Calculated properties

According to DFT-r2SCAN, an O atom (bonded to 1 Ga and 3 Zn; 3.03 Å from the defect) at interstitial H (charge +1; as a hydroxyl; nearest metals Zn at 2.4 Å, Zn at 2.4 Å, Zn at 2.5 Å, Zn at 2.5 Å and Zn at 2.7 Å) in amorphous Ga-Zn-O with Ga:Zn = 1:5 (remark: not checked against measurements; a learned potential made the glass; without the cell's charged background, about 0.2 eV higher per unit of positive charge; with the core hole its sign may differ) has an initial-state O 1s core-level shift (CLS) from the mean O binding energy in the defect-free film of 0.18 eV and a ΔE_B(O 1s, initial state) with respect to the same site in the defect-free cell of -0.04 eV.
According to DFT-r2SCAN, an O atom (bonded to 4 In; 2.73 Å from the defect) at interstitial H (charge -1; as a hydroxyl; nearest metals Zn at 2.4 Å, Zn at 2.4 Å, In at 2.6 Å, In at 2.7 Å and Zn at 2.7 Å) in amorphous In-Zn-O with In:Zn = 1:2 (remark: not checked against measurements; a learned potential made the glass; it may ionize in a larger cell; metals trap two of the electrons, and in HSE06 such forms are almost never as stable as charge +1; includes a lasting rearrangement of the glass; without the cell's charged background, about 0.2 eV higher per unit of positive charge; with the core hole its sign may differ) has an initial-state O 1s core-level shift (CLS) from the mean O binding energy in the defect-free film of 0.04 eV and a ΔE_B(O 1s, initial state) with respect to the same site in the defect-free cell of -0.18 eV.
According to DFT-r2SCAN, an O atom (bonded to 3 In and 1 Ga; 2.92 Å from the defect) at an O vacancy with one H 2.1 Å away (charge -1; as H on metal; the missing O was bonded to 2 In and 1 Ga; the metals nearest to the vacant site are Ga at 1.5 Å, In at 1.7 Å, In at 2.3 Å, Ga at 3.8 Å and In at 3.9 Å) in amorphous oxide with a metal composition of In:Ga:Zn = 2:1:1 (remark: not checked against measurements; a learned potential made the glass; metals trap two of the electrons, and in HSE06 such forms are almost never as stable as charge +1; without the cell's charged background, about 0.2 eV higher per unit of positive charge; with the core hole its sign may differ) has an initial-state O 1s core-level shift (CLS) from the mean O binding energy in the defect-free film of 0.15 eV and a ΔE_B(O 1s, initial state) with respect to the same site in the defect-free cell of -0.24 eV.
At the DFT-r2SCAN level, an O atom (bonded to 1 In, 1 Ga and 1 Zn; to 2 In, 1 Ga and 1 Zn without the defect; 2.95 Å from the defect) at an O vacancy (charge +2; the missing O was bonded to 1 In, 1 Ga and 2 Zn; nearest metals Zn at 1.9 Å, Ga at 2.2 Å, In at 2.6 Å, Zn at 2.7 Å and Zn at 3.0 Å) in reduced-density amorphous InGaZnO4 (ρ = 4.75 g cm⁻³) (remark: not checked against measurements; a learned potential made the glass; includes a lasting rearrangement of the glass; without the cell's charged background, about 0.2 eV higher per unit of positive charge; with the core hole its sign may differ) shows an initial-state O 1s core-level shift (CLS) from the mean O binding energy in the defect-free film of -0.29 eV and a ΔE_B(O 1s, initial state) with respect to the same site in the defect-free cell of -0.19 eV.
According to DFT-r2SCAN, an O atom (bonded to 1 In, 1 Ga and 1 Zn; 2.83 Å from the defect) at an O vacancy holding two H (charge 0; as two H on metals; the missing O was bonded to 1 In, 1 Ga and 1 Zn; nearest metals Zn at 1.8 Å, Ga at 2.1 Å, In at 2.6 Å, Ga at 3.1 Å and Ga at 3.2 Å) in amorphous oxide with a metal composition of In:Ga:Zn = 1:2:1 (remark: not checked against measurements; a learned potential made the glass; with the core hole its sign may differ) has an initial-state O 1s core-level shift (CLS) from the mean O binding energy in the defect-free film of 0.05 eV and a ΔE_B(O 1s, initial state) with respect to the same site in the defect-free cell of -0.20 eV.
At the DFT-r2SCAN level, an O atom (bonded to 2 In and 3 Zn; 2.76 Å from the defect) at an O vacancy holding one H (charge -1; as H on metal; the missing O was bonded to 1 In and 2 Zn; nearest metals Zn at 1.9 Å, Zn at 2.0 Å, In at 2.4 Å, In at 2.7 Å and Zn at 2.8 Å) in amorphous oxide with a metal composition of In:Ga:Zn = 5:1:6 (remark: not checked against measurements; a learned potential made the glass; metals trap two of the electrons, and in HSE06 such forms are almost never as stable as charge +1; without the cell's charged background, about 0.2 eV higher per unit of positive charge; with the core hole its sign may differ) shows an initial-state O 1s core-level shift (CLS) from the mean O binding energy in the defect-free film of 0.24 eV and a ΔE_B(O 1s, initial state) with respect to the same site in the defect-free cell of 0.17 eV.
At the DFT-r2SCAN level, an O atom (bonded to 1 In and 3 Ga; 3.05 Å from the defect) at interstitial H (charge -1; as a hydroxyl; nearest metals Ga at 2.4 Å, Ga at 2.6 Å, Zn at 2.7 Å, Ga at 2.8 Å and In at 3.0 Å) in amorphous oxide with a metal composition of In:Ga:Zn = 1:4:1 (remark: not checked against measurements; a learned potential made the glass; it may ionize in a larger cell; metals trap two of the electrons, and in HSE06 such forms are almost never as stable as charge +1; without the cell's charged background, about 0.2 eV higher per unit of positive charge; with the core hole its sign may differ) shows an initial-state O 1s core-level shift (CLS) from the mean O binding energy in the defect-free film of -0.09 eV and a ΔE_B(O 1s, initial state) with respect to the same site in the defect-free cell of -0.01 eV.
According to DFT-r2SCAN, an O atom (bonded to 1 In and 2 Ga; 3.24 Å from the defect) at interstitial H (charge -1; as H on metal; nearest metals Ga at 1.8 Å, In at 2.0 Å, In at 2.7 Å, Ga at 3.2 Å and In at 3.4 Å) in amorphous In-Ga-O with In:Ga = 1:2 (remark: not checked against measurements; a learned potential made the glass; usually not the lowest form at this charge; without the cell's charged background, about 0.2 eV higher per unit of positive charge; with the core hole its sign may differ) has an initial-state O 1s core-level shift (CLS) from the mean O binding energy in the defect-free film of -0.64 eV and a ΔE_B(O 1s, initial state) with respect to the same site in the defect-free cell of -0.06 eV.
According to DFT-r2SCAN, an O atom (bonded to 2 In and 2 Ga; 2.77 Å from the defect) at an O vacancy holding two H (charge +2; as one H on metal and a hydroxyl; the missing O was bonded to 1 In and 2 Ga; nearest metals Ga at 1.9 Å, Ga at 2.2 Å, In at 2.8 Å, In at 3.4 Å and In at 3.5 Å) in amorphous In-Ga-Zn oxide (In:Ga:Zn = 3:1:1) (remark: not checked against measurements; a learned potential made the glass; without the cell's charged background, about 0.2 eV higher per unit of positive charge; with the core hole its sign may differ) has an initial-state O 1s core-level shift (CLS) from the mean O binding energy in the defect-free film of 0.63 eV and a ΔE_B(O 1s, initial state) with respect to the same site in the defect-free cell of 0.29 eV.
According to DFT-r2SCAN, an O atom (bonded to 1 In, 2 Ga and 1 Zn; 3.79 Å from the defect) at interstitial H (charge +1; as a hydroxyl; nearest metals Zn at 2.5 Å, In at 2.7 Å, Zn at 2.7 Å, In at 2.8 Å and Ga at 3.1 Å) in amorphous oxide with a metal composition of In:Ga:Zn = 2:3:1 (remark: not checked against measurements; a learned potential made the glass; includes a lasting rearrangement of the glass; without the cell's charged background, about 0.2 eV higher per unit of positive charge; with the core hole its sign may differ) has an initial-state O 1s core-level shift (CLS) from the mean O binding energy in the defect-free film of 0.01 eV and a ΔE_B(O 1s, initial state) with respect to the same site in the defect-free cell of 0.00 eV.
At the DFT-r2SCAN level, an O atom (bonded to 2 In and 2 Zn; 2.41 Å from the defect) at an O vacancy (charge +2; the missing O was bonded to 1 In and 2 Zn; nearest metals Zn at 2.0 Å, Zn at 2.4 Å, In at 2.7 Å, Ga at 3.1 Å and Ga at 3.5 Å) in amorphous In-Ga-Zn oxide (In:Ga:Zn = 1:1:2) (remark: not checked against measurements; a learned potential made the glass; without the cell's charged background, about 0.2 eV higher per unit of positive charge; with the core hole its sign may differ) shows an initial-state O 1s core-level shift (CLS) from the mean O binding energy in the defect-free film of 0.31 eV and a ΔE_B(O 1s, initial state) with respect to the same site in the defect-free cell of 0.50 eV.
At the DFT-r2SCAN level, an O atom (bonded to 1 In and 2 Ga; 3.64 Å from the defect) at an O vacancy holding one H (charge +1; as H on metal; the missing O was bonded to 1 In and 2 Ga; nearest metals Ga at 1.6 Å, In at 2.2 Å, Ga at 2.8 Å, In at 3.4 Å and Ga at 3.6 Å) in amorphous In-Ga oxide (In:Ga = 1:1) (remark: not checked against measurements; a learned potential made the glass; includes a lasting rearrangement of the glass; without the cell's charged background, about 0.2 eV higher per unit of positive charge; with the core hole its sign may differ) shows an initial-state O 1s core-level shift (CLS) from the mean O binding energy in the defect-free film of 0.36 eV and a ΔE_B(O 1s, initial state) with respect to the same site in the defect-free cell of 0.20 eV.
At the DFT-r2SCAN level, an O atom (bonded to 1 In and 2 Ga; 3.69 Å from the defect) at an O vacancy (charge +2; the missing O was bonded to 4 Ga; nearest metals Ga at 2.1 Å, Ga at 2.3 Å, Ga at 2.4 Å, Ga at 2.7 Å and Ga at 3.1 Å) in amorphous In-Ga-O with In:Ga = 1:5 (remark: not checked against measurements; a learned potential made the glass; includes a lasting rearrangement of the glass; without the cell's charged background, about 0.2 eV higher per unit of positive charge; with the core hole its sign may differ) shows an initial-state O 1s core-level shift (CLS) from the mean O binding energy in the defect-free film of 0.63 eV and a ΔE_B(O 1s, initial state) with respect to the same site in the defect-free cell of 0.50 eV.
According to DFT-r2SCAN, an O atom (bonded to 2 Ga and 1 Zn; 3.75 Å from the defect) at an O vacancy holding one H (charge +1; as H on metal; the missing O was bonded to 3 Ga; nearest metals Ga at 1.6 Å, Ga at 2.7 Å, Ga at 3.2 Å, Ga at 3.4 Å and Zn at 3.4 Å) in amorphous Ga-Zn-O with Ga:Zn = 2:1 (remark: not checked against measurements; a learned potential made the glass; without the cell's charged background, about 0.2 eV higher per unit of positive charge; with the core hole its sign may differ) has an initial-state O 1s core-level shift (CLS) from the mean O binding energy in the defect-free film of 0.09 eV and a ΔE_B(O 1s, initial state) with respect to the same site in the defect-free cell of 0.06 eV.
At the DFT-r2SCAN level, an O atom (bonded to 1 In and 2 Zn; 3.46 Å from the defect) at interstitial H (charge -1; as a hydroxyl; nearest metals Zn at 2.6 Å, Zn at 2.7 Å, Ga at 2.7 Å, In at 2.8 Å and Ga at 2.9 Å) in amorphous oxide with a metal composition of In:Ga:Zn = 1:3:2 (remark: not checked against measurements; a learned potential made the glass; metals trap two of the electrons, and in HSE06 such forms are almost never as stable as charge +1; without the cell's charged background, about 0.2 eV higher per unit of positive charge; with the core hole its sign may differ) shows an initial-state O 1s core-level shift (CLS) from the mean O binding energy in the defect-free film of -0.49 eV and a ΔE_B(O 1s, initial state) with respect to the same site in the defect-free cell of 0.15 eV.
According to DFT-r2SCAN, an O atom (bonded to 1 Ga and 2 Zn; to 1 Ga and 3 Zn without the defect; 1.85 Å from the defect) at an O vacancy (charge +2; the missing O was bonded to 2 Ga and 2 Zn; nearest metals Zn at 2.1 Å, Ga at 2.5 Å, Ga at 2.6 Å, Ga at 2.6 Å and Zn at 2.7 Å) in amorphous Ga-Zn-O with Ga:Zn = 1:2 (remark: not checked against measurements; a learned potential made the glass; without the cell's charged background, about 0.2 eV higher per unit of positive charge; with the core hole its sign may differ) has an initial-state O 1s core-level shift (CLS) from the mean O binding energy in the defect-free film of -0.15 eV and a ΔE_B(O 1s, initial state) with respect to the same site in the defect-free cell of 0.14 eV.
At the DFT-r2SCAN level, an O atom (bonded to 2 In and 1 Ga; 3.12 Å from the defect) at an O vacancy (charge 0; the missing O was bonded to 2 In and 1 Ga; nearest metals In at 1.6 Å, Ga at 1.6 Å, In at 2.3 Å, In at 3.2 Å and Ga at 3.5 Å) in amorphous In-Ga oxide (In:Ga = 3:1) (remark: not checked against measurements; a learned potential made the glass; with the core hole its sign may differ) shows an initial-state O 1s core-level shift (CLS) from the mean O binding energy in the defect-free film of 0.53 eV and a ΔE_B(O 1s, initial state) with respect to the same site in the defect-free cell of 0.00 eV.
At the DFT-r2SCAN level, an O atom (bonded to 4 In; 2.56 Å from the defect) at an O vacancy (charge +2; the missing O was bonded to 3 In; nearest metals In at 2.2 Å, In at 2.4 Å, In at 2.6 Å, In at 3.0 Å and In at 3.4 Å) in amorphous In2O3 (remark: not checked against measurements; a learned potential made the glass; without the cell's charged background, about 0.2 eV higher per unit of positive charge; with the core hole its sign may differ) shows an initial-state O 1s core-level shift (CLS) from the mean O binding energy in the defect-free film of 0.08 eV and a ΔE_B(O 1s, initial state) with respect to the same site in the defect-free cell of 0.35 eV.
According to DFT-r2SCAN, an O atom (bonded to 4 In; 3.39 Å from the defect) at an O vacancy holding one H (charge +1; as H on metal; the missing O was bonded to 4 In; nearest metals In at 2.0 Å, In at 2.3 Å, In at 2.5 Å, In at 2.9 Å and Zn at 3.4 Å) in amorphous In-Zn oxide (In:Zn = 5:1) (remark: not checked against measurements; a learned potential made the glass; without the cell's charged background, about 0.2 eV higher per unit of positive charge; with the core hole its sign may differ) has an initial-state O 1s core-level shift (CLS) from the mean O binding energy in the defect-free film of 0.12 eV and a ΔE_B(O 1s, initial state) with respect to the same site in the defect-free cell of 0.09 eV.
According to DFT-r2SCAN, an O atom (bonded to 2 In and 1 Zn; 3.24 Å from the defect) at an O vacancy holding one H (charge -1; as H on metal; the missing O was bonded to 4 In; nearest metals In at 2.0 Å, In at 2.0 Å, In at 2.5 Å, In at 2.5 Å and Zn at 3.4 Å) in amorphous In-Ga-Zn oxide (In:Ga:Zn = 10:1:1) (remark: not checked against measurements; a learned potential made the glass; it may ionize in a larger cell; metals trap two of the electrons, and in HSE06 such forms are almost never as stable as charge +1; without the cell's charged background, about 0.2 eV higher per unit of positive charge; with the core hole its sign may differ) has an initial-state O 1s core-level shift (CLS) from the mean O binding energy in the defect-free film of -0.46 eV and a ΔE_B(O 1s, initial state) with respect to the same site in the defect-free cell of 0.01 eV.
According to DFT-r2SCAN, an O atom (bonded to 3 Ga; 2.60 Å from the defect) at an O vacancy with one H 2.1 Å away (charge -1; as H on metal; the missing O was bonded to 3 Ga; the metals nearest to the vacant site are Ga at 1.4 Å, Ga at 1.6 Å, Ga at 2.2 Å, Ga at 3.2 Å and Ga at 3.6 Å) in am-Ga2O3 (remark: not checked against measurements; a learned potential made the glass; metals trap two of the electrons; without the cell's charged background, about 0.2 eV higher per unit of positive charge; with the core hole its sign may differ) has an initial-state O 1s core-level shift (CLS) from the mean O binding energy in the defect-free film of 0.34 eV and a ΔE_B(O 1s, initial state) with respect to the same site in the defect-free cell of -0.12 eV.
According to DFT-r2SCAN, an O atom (bonded to 2 In and 2 Zn; 3.08 Å from the defect) at an O vacancy holding one H (charge +1; as H on metal; the missing O was bonded to 2 In and 2 Zn; nearest metals Zn at 2.0 Å, In at 2.2 Å, Zn at 2.3 Å, In at 2.4 Å and In at 2.8 Å) in amorphous In-Zn-O with In:Zn = 1:5 (remark: not checked against measurements; a learned potential made the glass; without the cell's charged background, about 0.2 eV higher per unit of positive charge; with the core hole its sign may differ) has an initial-state O 1s core-level shift (CLS) from the mean O binding energy in the defect-free film of 0.21 eV and a ΔE_B(O 1s, initial state) with respect to the same site in the defect-free cell of 0.26 eV.
According to DFT-r2SCAN, an O atom (bonded to 3 In and 1 Zn; 3.08 Å from the defect) at interstitial H (charge +1; as a hydroxyl; nearest metals Zn at 2.4 Å, Zn at 2.5 Å, In at 2.6 Å, In at 2.9 Å and Zn at 2.9 Å) in amorphous In-Zn-O with In:Zn = 1:3 (remark: not checked against measurements; a learned potential made the glass; includes a lasting rearrangement of the glass; without the cell's charged background, about 0.2 eV higher per unit of positive charge; with the core hole its sign may differ) has an initial-state O 1s core-level shift (CLS) from the mean O binding energy in the defect-free film of -0.27 eV and a ΔE_B(O 1s, initial state) with respect to the same site in the defect-free cell of -0.29 eV.
At the DFT-r2SCAN level, an O atom (bonded to 2 In and 1 Zn; 3.81 Å from the defect) at an O vacancy holding one H (charge +1; as H on metal; the missing O was bonded to 4 In; nearest metals In at 2.1 Å, In at 2.2 Å, In at 2.4 Å, In at 2.7 Å and Zn at 3.0 Å) in amorphous oxide with a metal composition of In:Ga:Zn = 2:1:3 (remark: not checked against measurements; a learned potential made the glass; without the cell's charged background, about 0.2 eV higher per unit of positive charge; with the core hole its sign may differ) shows an initial-state O 1s core-level shift (CLS) from the mean O binding energy in the defect-free film of -0.33 eV and a ΔE_B(O 1s, initial state) with respect to the same site in the defect-free cell of 0.18 eV.